First-principles data

tetragonal ZrInSe in P4/nmm was studied in WC, where its N(E) within ~0.2 eV of E_F equals 0.528 states/eV per atom.
Within WC, tetragonal VPd2Zn in P4/mmm is found to have a volume of 14 Å3/atom.
orthorhombic MgAlB4 in Immm was studied in HSE06 (remark: doubtful: it includes the strain energy of another functional's geometry), where its formation energy from the elements equals -0.1 eV atom⁻¹.
orthorhombic ordered Si0.5Ge0.25Sn0.25 in Fmm2 was studied in PBEsol, where its volume equals 25 Å3/atom.
orthorhombic Pd3Sn in Pmmn was studied in r²SCAN-L, where its formation energy from the elements equals -0.4 eV atom⁻¹.
rhombohedral SrBaNH in R3m was studied in r2SCAN, where its formation energy from the elements equals -0.7 eV atom⁻¹.
Within r2SCAN, trigonal WCrSi2C4 in P3m1 (keeping the WMoSi2C4 lattice) (remark: without LO-TO splitting) is found to have a highest Γ-point phonon frequency of 784 cm^-1.
cubic BaSrZn in F-43m was studied in r2SCAN, where its formation energy from the elements equals 0.0 eV atom⁻¹.
Within r2SCAN, trigonal PbSi4C5 in P3m1 is found to have a volume of 12 Å3/atom.
Ba2AsPS6 in R3 was studied in r²SCAN+D3(BJ), where its effective mass of electrons equals 0.33 m_0.
monoclinic HfTiSnPtSe8 in P2/m was studied in BEEF-vdW (remark: doubtful: it relaxed to a cell whose proportions differ from the given one's by over 8%), where its volume equals 27 Å3/atom.
orthorhombic TaV2W3 in Amm2 was studied in PET-OMAD-S (machine-learned potential), where its Hill shear modulus equals 68.97 GPa, its modulus of elasticity (Hill average) equals 188.0 GPa, its ν_VRH equals 0.363, its aggregate compressional wave velocity V_P equals 4.585 km s⁻¹, its transverse elastic wave velocity in the polycrystal equals 2.127 km s⁻¹ and its Debye temperature from elastic constants equals 288.2 K.
Within PET-OMAD-S (machine-learned potential), rhombohedral ordered Cs0.5Rb0.5Br in R-3m is found to have a formation energy from the elements of -1.9 eV atom⁻¹.
Within SevenNet-0 (machine-learned potential), rhombohedral CuPtF6 in R-3 (+1% [0001] uniaxial strain) is found to have a lowest zone-center optical phonon frequency (negative if imaginary) of 95.20 cm^-1.
Within PET-OMat-S (machine-learned potential), rhombohedral YIr2Zn in R3m is found to have a lowest zone-center optical phonon frequency (negative if imaginary) of 74.73 cm^-1.
rhombohedral ordered Cd0.2Hg0.8Se0.2Te0.8 in R3m was studied in r2SCAN, where its unit cell dimension a equals 4.597 Å, its c equals 56.09 Å, its volumetric mass density equals 7.300 g/cm^3 and its ⟨d_NN⟩ equals 2.788 Å.